DFT results

Formula & Symmetry & Case & Method & Mean outward displacement of first-shell atoms from the defect site [Å] & Largest displacement magnitude among host-lattice atoms [Å] \\
\hline
monoclinic ordered In$_{0.75}$Al$_{0.25}$N & Pm & V$_\text{In}^{×}$ (site 6 of 6), 32-site supercell & hybrid DFT (HSE06) & 0.150 & 0.197 \\